We ran r2SCAN+SOC on conduction-band electrons in triclinic Sr₂Sn(Se₄)(OH)₆·6H₂O [No. 2] (remark: The undoped crystal's own electrons and holes change the coefficient by 10 μV/K or more up to 10¹⁹ per cm³ at 900 K, and the second set's often at heavier doping and lower temperature too. Those values hang on the gap, and on giving electrons and holes the same relaxation time. r2SCAN usually makes a gap too narrow. HSE06 gives these bands a gap of 1.45 eV) and found that its maximum S²σ/τ at 300 K is 8.7 ×10¹⁰ W/(m K² s), its maximum S²σ/τ at 600 K is 19 ×10¹⁰ W/(m K² s) and its maximum S²σ/τ at 900 K is 28 ×10¹⁰ W/(m K² s).
We ran r2SCAN+SOC on electrons in InAsO3 [R3m] and found that its maximum S²σ/τ at 300 K is 2.9 ×10¹⁰ W/(m K² s), its maximum S²σ/τ at 600 K is 8.0 ×10¹⁰ W/(m K² s) and its maximum S²σ/τ at 900 K is 14 ×10¹⁰ W/(m K² s).
When holes in tetragonal Cu₂CdSiS₄ [No. 121] is calculated with r2SCAN+SOC, the maximum S²σ/τ at 300 K is 26 ×10¹⁰ W/(m K² s), the maximum S²σ/τ at 600 K is 64 ×10¹⁰ W/(m K² s) and the maximum S²σ/τ at 900 K is 81 ×10¹⁰ W/(m K² s).
When holes in Ca3Ge2P4 [P21/c] is calculated with r2SCAN+SOC (remark: The undoped crystal's own electrons and holes change the coefficient by 10 μV/K or more up to 10¹⁸ per cm³ at 900 K, and the second set's often at heavier doping and lower temperature too. Those values hang on the gap, and on giving electrons and holes the same relaxation time. r2SCAN usually makes a gap too narrow. HSE06 gives these bands a gap of 1.37 eV), the maximum S²σ/τ at 300 K is 3.4 ×10¹⁰ W/(m K² s), the maximum S²σ/τ at 600 K is 8.1 ×10¹⁰ W/(m K² s) and the maximum S²σ/τ at 900 K is 14 ×10¹⁰ W/(m K² s).
When conduction-band electrons in monoclinic BaMg₃TiN₄ [No. 8] is calculated with HSE06+SOC, the maximum S²σ/τ at 300 K is 17 ×10¹⁰ W/(m K² s), the maximum S²σ/τ at 600 K is 42 ×10¹⁰ W/(m K² s) and the maximum S²σ/τ at 900 K is 60 ×10¹⁰ W/(m K² s).
When conduction-band electrons in tetragonal CaPdF₄ [No. 140] is calculated with r2SCAN+SOC (remark: The undoped crystal's own electrons and holes change the coefficient by 10 μV/K or more up to 10¹⁸ per cm³ at 900 K, and the second set's often at heavier doping and lower temperature too. Those values hang on the gap, and on giving electrons and holes the same relaxation time. r2SCAN usually makes a gap too narrow. HSE06 gives these bands a gap of 3.42 eV), the maximum S²σ/τ at 300 K is 15 ×10¹⁰ W/(m K² s), the maximum S²σ/τ at 600 K is 30 ×10¹⁰ W/(m K² s) and the maximum S²σ/τ at 900 K is 34 ×10¹⁰ W/(m K² s).
We ran r2SCAN+SOC on holes in Sc2O2Se [P63/mmc] and found that its maximum S²σ/τ at 600 K for abs(S) ≥ 100 μV/K is 14 ×10¹⁰ W/(m K² s).
When conduction-band electrons in monoclinic Sr₂P₂S₆ [No. 14] is calculated with HSE06+SOC, the maximum S²σ/τ at 300 K is 10 ×10¹⁰ W/(m K² s), the maximum S²σ/τ at 600 K is 22 ×10¹⁰ W/(m K² s) and the maximum S²σ/τ at 900 K is 27 ×10¹⁰ W/(m K² s).
We ran r2SCAN+SOC on holes in Hg2CdTe2Se [Cmc21] (remark: The undoped crystal's own electrons and holes change the coefficient by 10 μV/K or more up to 10¹⁹ per cm³ at 300 K, up to 10²⁰ at 600 K and up to 10²⁰ at 900 K, and the second set's often at heavier doping and lower temperature too. Those values, of which some even have their sign reversed, hang on the gap, and on giving electrons and holes the same relaxation time. r2SCAN can close a real gap. HSE06 gives these bands a gap of 0.25 eV) and found that its maximum S²σ/τ at 300 K is 4.0 ×10¹⁰ W/(m K² s), its maximum S²σ/τ at 600 K is 12 ×10¹⁰ W/(m K² s) and its maximum S²σ/τ at 900 K is 21 ×10¹⁰ W/(m K² s).
When holes in monoclinic BiAuOS [No. 12] is calculated with HSE06+SOC, the maximum S²σ/τ at 300 K is 11 ×10¹⁰ W/(m K² s), the maximum S²σ/τ at 600 K is 25 ×10¹⁰ W/(m K² s) and the maximum S²σ/τ at 900 K is 40 ×10¹⁰ W/(m K² s).
When electrons in NdOCl [P4/nmm] is calculated with HSE06, the maximum S²σ/τ at 600 K for abs(S) ≥ 100 μV/K is 8.6 ×10¹⁰ W/(m K² s).
We ran HSE06+SOC on holes in CaLa4Cu6S10 [P-1] and found that its maximum S²σ/τ at 300 K is 6.1 ×10¹⁰ W/(m K² s), its maximum S²σ/τ at 600 K is 16 ×10¹⁰ W/(m K² s) and its maximum S²σ/τ at 900 K is 24 ×10¹⁰ W/(m K² s).
When electrons in Zn2GeTe4 [I-42m] is calculated with r2SCAN+SOC (remark: The undoped crystal's own electrons and holes change the coefficient by 10 μV/K or more up to 10¹⁸ per cm³ at 600 K and up to 10¹⁹ at 900 K, and the second set's often at heavier doping and lower temperature too. Those values hang on the gap, and on giving electrons and holes the same relaxation time. r2SCAN usually makes a gap too narrow. HSE06 gives these bands a gap of 0.88 eV), the maximum S²σ/τ at 300 K for abs(S) ≥ 100 μV/K is 2.9 ×10¹⁰ W/(m K² s) and the maximum S²σ/τ at 600 K for abs(S) ≥ 100 μV/K is 16 ×10¹⁰ W/(m K² s).
We ran HSE06+SOC on holes in ZrGeO4 [I41/a] and found that its maximum S²σ/τ at 300 K is 25 ×10¹⁰ W/(m K² s), its maximum S²σ/τ at 600 K is 41 ×10¹⁰ W/(m K² s) and its maximum S²σ/τ at 900 K is 47 ×10¹⁰ W/(m K² s).
We ran HSE06+SOC on conduction-band electrons in triclinic ZnGaAlTe₃Se [No. 1] and found that its maximum S²σ/τ at 300 K for abs(S) ≥ 100 μV/K is 3.3 ×10¹⁰ W/(m K² s) and its maximum S²σ/τ at 600 K for abs(S) ≥ 100 μV/K is 19 ×10¹⁰ W/(m K² s).
We ran HSE06+SOC on electrons in Ca3Zr2O7 [Cmcm] and found that its maximum S²σ/τ at 300 K is 5.3 ×10¹⁰ W/(m K² s), its maximum S²σ/τ at 600 K is 14 ×10¹⁰ W/(m K² s) and its maximum S²σ/τ at 900 K is 25 ×10¹⁰ W/(m K² s).